Simulation summary

crystal; case; theory; remark; E_f [CH4(g)/H2O(g)/H2(g) reference] [eV]
HCO on Ru(10-15) with 1.2 DMBD nm⁻² preadsorbed; 1.69 nm² cell, dmbd: 2,3-dimethylbutadiene; rev-vdW-DF2; this method missed its lab check on clean surfaces; 0.58